Computed values

Task: estimate the r²SCAN result for the ordered Cu2Se2.5S0.5(101) surface [Pmmn].
Answer: E_surf 0.3 J m⁻²

Q: What does r2SCAN+rVV10 give for the Sc2PbTe4(20-1) surface [C2/m]?
A: The E_surf is 0.4 J m⁻².